{"formula": "Al₂Cu₃Ni₃", "sg": "No. 160", "case": "neutral Al on the Cu site (next to 4 Al, 1 Cu and 3 Ni), supercell size: 32 atoms", "xc": "GGA-PBEsol", "density of states within about 0.4 eV of the Fermi level [states/eV per atom]": 0.499}
{"formula": "Ca3MgPd8", "sg": "Cm", "case": "neutral Pd vacancy (site 4 of 4), 36-atom cell", "xc": "r2SCAN+D3(BJ)-ATM", "density of states within about 0.4 eV of the Fermi level [states/eV per atom]": 0.482}
{"formula": "BCo₂", "sg": "No. 140", "case": "substitutional Sb on the Co site, site fraction 1/16", "xc": "r2SCAN+rVV10", "density of states within about 0.4 eV of the Fermi level [states/eV per atom]": 0.599, "spin polarisation near the Fermi level [%]": -55.12, "net spin moment of the cell [μB]": 16.9, "largest spin moment on one atom [μB]": 1.575}
{"formula": "WMo2Ge3Si3", "sg": "Cm", "xc": "HSE12s", "density of states within about 0.4 eV of the Fermi level [states/eV per atom]": 0.083}
{"formula": "Ru₂Si₄Zr₃", "sg": "No. 12", "xc": "GGA-PBEsol", "density of states within about 0.4 eV of the Fermi level [states/eV per atom]": 0.507}
{"formula": "Ba3SrSi6", "sg": "Amm2", "xc": "GAM", "density of states within about 0.4 eV of the Fermi level [states/eV per atom]": 0.506}
{"formula": "GeTaTi₂", "sg": "No. 123", "case": "substitutional In on the Ge site, site fraction 1/8", "xc": "r2SCAN+SOC", "density of states within about 0.4 eV of the Fermi level [states/eV per atom]": 0.800}
{"formula": "Ag₃TiZn₁₂", "sg": "No. 123", "case": "neutral vacant Zn site (site 1 of 5), supercell size: 32 atoms", "xc": "r²SCAN", "density of states within about 0.4 eV of the Fermi level [states/eV per atom]": 0.326}
{"formula": "PdSb₃Zr₂", "sg": "No. 115", "xc": "HSE", "density of states within about 0.4 eV of the Fermi level [states/eV per atom]": 0.391}
{"formula": "S₇SeSn₃Ta", "sg": "No. 156", "xc": "r2SCAN+D3(BJ)", "density of states within about 0.4 eV of the Fermi level [states/eV per atom]": 0.189}
{"formula": "Pt₂S₃", "sg": "No. 166", "case": "substitutional Co on the Pt site (3-fold site), site fraction 1/12", "xc": "rVV10", "density of states within about 0.4 eV of the Fermi level [states/eV per atom]": 0.290}
{"formula": "BiO₆Ru₂Sc", "sg": "No. 146", "case": "substitutional Hf on the Sc site, site fraction 1/4", "xc": "BEEF-vdW", "remark": "doubtful: the average over energy may be far from the value at the Fermi level itself, and can even change the other way", "density of states within about 0.4 eV of the Fermi level [states/eV per atom]": 0.610}
{"formula": "AgMg₂Y", "sg": "No. 63", "case": "substitutional Sc on the Y site, site fraction 1/8", "xc": "r²SCAN", "density of states within about 0.4 eV of the Fermi level [states/eV per atom]": 0.602}
{"formula": "cubic MnO₃Sr", "xc": "GGA-PBEsol", "density of states within about 0.4 eV of the Fermi level [states/eV per atom]": 0.452, "spin polarisation near the Fermi level [%]": 84.69, "largest spin moment on one atom [μB]": 2.438, "experiment": "ordered moment 2.6 μB (cubic perovskite, for Mn)"}
{"formula": "Ir₂NiPtSi₄", "sg": "No. 38", "xc": "N12", "density of states within about 0.4 eV of the Fermi level [states/eV per atom]": 0.300}
{"formula": "Au₂Nb", "sg": "No. 191", "case": "substitutional Al on the Nb site, site fraction 1/9", "xc": "r2SCAN+SOC", "density of states within about 0.4 eV of the Fermi level [states/eV per atom]": 0.419}
{"formula": "As₃MgRh₆Si", "sg": "No. 187", "case": "neutral Si on the As site, supercell size: 33 atoms", "xc": "r2SCAN+SOC", "density of states within about 0.4 eV of the Fermi level [states/eV per atom]": 0.421}
{"formula": "SbSc₅Te₄", "sg": "No. 87", "case": "neutral vacant Sc site (next to 2 Sb and 4 Te), supercell size: 30 atoms", "xc": "GGA-PBEsol", "density of states within about 0.4 eV of the Fermi level [states/eV per atom]": 0.590}
{"formula": "Ru3CoNi2Al6", "sg": "Amm2", "case": "neutral Al vacancy (next to 6 Al, 2 Co, 4 Ni and 2 Ru), 24-atom cell", "xc": "r²SCAN", "density of states within about 0.4 eV of the Fermi level [states/eV per atom]": 0.601}
{"formula": "beta1-AlCu₃", "case": "substitutional Si on the Al site, site fraction 1/8", "xc": "GGA-PBEsol", "density of states within about 0.4 eV of the Fermi level [states/eV per atom]": 0.273}
{"formula": "Ta₃W", "sg": "No. 166", "case": "neutral Ta on the W site, supercell size: 32 atoms", "xc": "HSE03", "density of states within about 0.4 eV of the Fermi level [states/eV per atom]": 0.915}
{"formula": "Hf₅Te₈", "sg": "No. 12", "case": "neutral vacant Hf site (site 1 of 3), supercell size: 26 atoms", "xc": "GGA-PBEsol", "density of states within about 0.4 eV of the Fermi level [states/eV per atom]": 0.387}
{"formula": "D022 Al₃V", "xc": "LDA", "density of states within about 0.4 eV of the Fermi level [states/eV per atom]": 0.308}
{"formula": "Al₅Ba₅In", "sg": "No. 187", "xc": "GGA-PBEsol", "density of states within about 0.4 eV of the Fermi level [states/eV per atom]": 0.661}
{"formula": "Al₂BiPd₉", "sg": "No. 123", "case": "neutral vacant Al site, supercell size: 48 atoms", "xc": "GGA-PBEsol", "density of states within about 0.4 eV of the Fermi level [states/eV per atom]": 0.633}
{"formula": "Mo₃NbS₃Se₅", "sg": "No. 8", "xc": "rVV10", "density of states within about 0.4 eV of the Fermi level [states/eV per atom]": 0.367}
{"formula": "PdSi₂Ti₂", "sg": "No. 127", "case": "neutral Si on the Ti site, supercell size: 30 atoms", "xc": "r²SCAN", "density of states within about 0.4 eV of the Fermi level [states/eV per atom]": 0.554}
{"formula": "Nb₅Ta₇", "sg": "No. 65", "xc": "r²SCAN", "density of states within about 0.4 eV of the Fermi level [states/eV per atom]": 1.325}
{"formula": "CoPTa₄", "sg": "No. 97", "case": "substitutional Te on the P site, site fraction 1/4", "xc": "HSE", "density of states within about 0.4 eV of the Fermi level [states/eV per atom]": 0.362}
{"formula": "AlCu₃Y₂Zn₄", "sg": "No. 115", "xc": "GGA-PBEsol", "density of states within about 0.4 eV of the Fermi level [states/eV per atom]": 0.523}
{"formula": "FeNb₂Zn", "sg": "No. 65", "xc": "mTASK", "density of states within about 0.4 eV of the Fermi level [states/eV per atom]": 0.774}
{"formula": "AuGe₂Zr", "sg": "No. 12", "case": "substitutional Ga on the Au site, site fraction 1/8", "xc": "r²SCAN", "density of states within about 0.4 eV of the Fermi level [states/eV per atom]": 0.377}